{"compound": "clean ruthenium (0001) surface", "system": "reaction HfI4 → HfI3* + I* at a full inhibitor layer of aniline (bound by aniline → C6H6N* + ½ H2; 1.9 per nm²), supercell area of 1.57 nm²", "method": "r2SCAN+rVV10", "remark": "not checked against measurements; the inhibitors move aside, over an unknown barrier", "reaction energy (from the separated reactants to the adsorbed products) [eV]": -4.11}